bare β-Si3N4(0001), reaction MeOH → OMe* + H* (dissociative adsorption), 1.50 nm² cell | rev-vdW-DF2//r²SCAN+rVV10 (remark: not checked against measurements) | adsorption energy prior to reaction (negative values indicate binding): -1.55 eV | ΔE from reactants at infinite separation to product: -3.24 eV | reaction energy (from the separated reactants to the product, at the best site found): -3.71 eV
clean (110) facet of Mo, reaction MoOCl4 → MoOCl3* + Cl* at a full inhibitor layer of acetylacetone (enol) (bound by Hacac → C5H7O2* + ½ H2; 3.3 per nm²), slab cell with a surface area of 1.54 nm² | r²SCAN+rVV10 (remark: not checked against measurements; a product has no bond to the surface, and might desorb) | reaction energy to the adsorbed products, relative to the separated reactants: -1.73 eV
C (space group Fd-3m), Te on C's site, charge -1, 1 unpaired electron, Te relaxed off the site, no free-carrier scattering, 1e20 defects/cm³ | PBEsol (partly with r²SCAN force constants) + T-matrix and Boltzmann transport (remark: the same calculation in r2SCAN missed its lab check on dopants that give free carriers; leaves out scattering by the defect's spin or reorientation; from a small supercell, whose images affect the defect strongly) | 200 K lattice thermal conductivity: 499 W/(m·K) | 400 K lattice thermal conductivity: 290 W/(m·K) | 600 K lattice thermal conductivity: 276 W/(m·K)
Si(100)-(2×1) slab fully F-capped at the dimers, one F per dimer atom, etch step (*Si)2(*SiF)SiF + HF(g) → (*Si)2SiF2 + *SiHF (HF breaking the Si-Si dimer bond), A = 1.18 nm² per surface cell | transition-state theory on HSE06-D3(BJ)//r²SCAN+rVV10 (remark: r2SCAN+rVV10 missed its lab check on barriers) | log10 r (r in s⁻¹ per free site) from the gas phase at 1 Torr, 25 °C: -17.9 | log10 r (r in s⁻¹ per free site) from the gas phase at 1 Torr, 250 °C: -8.8 | log10 r (r in s⁻¹ per free site) from the gas phase at 1 Torr, 600 °C: -3.9 | log10 of the kinetic constant in s⁻¹ for the adsorbed molecule passing over the barrier at 25 °C: -11.4 | log10 of the kinetic constant in s⁻¹ for the adsorbed molecule passing over the barrier at 250 °C: -1.1
gaseous Ga(allyl)Me2, name: (allyl)dimethylgallium | ωB97M-V without VV10//ωB97X-D3(BJ) (remark: not checked against measurements) | orientationally averaged static electronic polarizability: 14.0 Å3
low-density amorphous structure of InGaZnO4 at 5.24 grams per cubic centimetre, O atom (bonded to 1 In, 1 Ga and 1 Zn; 2.86 Å from the defect) at an O vacancy holding one H (charge -1; as H on metal; the missing O was bonded to 2 In and 1 Zn; nearest metals In at 1.6 Å, In at 1.8 Å, Zn at 2.2 Å, Zn at 2.6 Å and In at 3.4 Å) | HSE06 on r²SCAN geometries (remark: such values missed their lab check; a learned potential made the glass; metals trap two of the electrons, and in HSE06 such forms are almost never as stable as charge +1) | C_Q (e²qQ/h) of ¹⁷O: 5.10 MHz
CaCuP (calcium copper phosphide) (space group No. 194), cell and coordinates from the r²SCAN meta-GGA | PBEsol (remark: it has a gap, or nearly one, in some functional, so may be no metal) | ballistic conductance per unit area across the (0001) plane: 0.0409 ×10¹⁵ S/m² | ballistic conductance per unit area across the (10-10) plane: 0.0608 ×10¹⁵ S/m² | ballistic conductance per unit area across the (11-20) plane: 0.0608 ×10¹⁵ S/m² | ballistic conductance per unit area across the (10-11) plane: 0.0583 ×10¹⁵ S/m²
AlN (10-10) surface, bare before adsorption, with 2.2 × 10¹⁴ F atoms/cm² adsorbed, A = 0.93 nm² per surface cell | r²SCAN+rVV10 | surface-modification-induced change in vacuum level relative to the electrostatic potential at the slab center: 1.15 eV
gas-phase reaction Si(NMe2)2(OiPr)2 → Si(NMe2)(OiPr)2 + NMe2 | a collision-limit estimate on r²SCAN-D4//PBE0-D3(BJ) (remark: not checked against measurements) | log10 k∞ (s⁻¹), upper bound, 200 °C: -22.1 | log10 k∞ (s⁻¹), upper bound, 300 °C: -14.6 | log10 k∞ (s⁻¹), upper bound, 400 °C: -9.3
InAs (F-43m) with Te replacing 3.7% of the As atoms (6.6×10²⁰ cm⁻³), neutral dopant repeated periodically, cell clamped at the dopant-free r2SCAN+rVV10 lattice, SO coupling ignored | HSE06 on r²SCAN geometries (remark: not checked against measurements) | free electrons per dopant: 1 | calculated undoped host band gap: 0.394 eV
the gas-phase silylation BCl3 + SiH2Cl2 → BCl2SiHCl2 + HCl | PW6B95-D3(BJ)//ωB97X-D3(BJ) (remark: not checked against measurements) | heat of reaction ΔH at 298 K: 90.5 kJ/mol
gaseous Hf(CF3)(OMe)2, name: dimethoxo(trifluoromethyl)hafnium | ωB97M-V//ωB97X-D3(BJ) (remark: not checked against measurements) | electron affinity (adiabatic): 0.80 eV
non-crystalline Ga2O3, Ga atom (with a share of the trapped electrons; neighbours O at 1.87, 1.88 and 1.95 Å; nearest metal Ga at 2.44 Å; 1.71 Å from the defect) at an O vacancy holding one H (charge -1; as H on metal; the missing O was bonded to 3 Ga; nearest metals Ga at 1.5 Å, Ga at 1.7 Å, Ga at 2.2 Å, Ga at 2.9 Å and Ga at 3.4 Å) | r2SCAN (remark: a learned potential made the glass; metals trap two of the electrons, and in HSE06 such forms are almost never as stable as charge +1; includes a lasting rearrangement of the glass) | excess s-electron population in the atomic sphere over that of the same atom in the absence of the defect: 0.10
amorphous oxide with a metal composition of In:Ga:Zn = 2:3:1, O atom (neighbours Ga at 1.84 Å (which has 3 O), In at 2.09 Å (5 O), In at 2.15 Å (6 O); 3.53 Å from the defect) at an O vacancy holding one H (charge 0; as H on metal; the missing O was bonded to 1 In and 2 Ga; nearest metals Ga at 1.9 Å, In at 1.9 Å, Ga at 2.1 Å, Ga at 3.1 Å and Ga at 3.6 Å) | r2SCAN (remark: a learned potential made the glass; this form is never the stable one in HSE06) | l = 0 component of the spin population in the atom's PAW augmentation sphere: 0.004 electrons | p-orbital spin population in the atom's PAW sphere: 0.057 electrons
4H-SiC (space group P63mc), vacancy of Si next to interstitial F, 4H polytype, charge -2, spin 1/2, on the quasi-cubic site of Si, about Cs symmetry, nucleus: C with 3 Si at 1.77 Å, 3.55 Å from the atom with the most spin, mean of 2 alike | r²SCAN on HSE06 geometries (remark: in a test radical the isotropic part was over 25% off the all-electron value) | A_iso(¹³C): 12.7 MHz | b(¹³C) (where A∥ = a + 2b): 6.45 MHz
alpha-quartz SiO2 (space group No. 154), Cu-on-Si substitution, total spin moment of 4 μB in the +1 charge state and 3 μB in the 0 charge state | HISS (remark: the same atoms are lower as another defect; a lower electronic state was found; the carrier changes its orbital on the way; from an extrapolated curve; such barriers missed their lab check, and real ones can be far lower) | classical hole capture barrier at charge 0 from the configuration coordinate diagram: 0.00 eV